Simulation summary

Calculations on K2Na2Sb2F10·3H2O [Cmcm] with r²SCAN shifted to the HSE06 gap yield a n_a(589 nm) of 1.55, a refractive index n_b at 589 nm of 1.54 and a real part of the refractive index for E ∥ c at 589 nm of 1.52.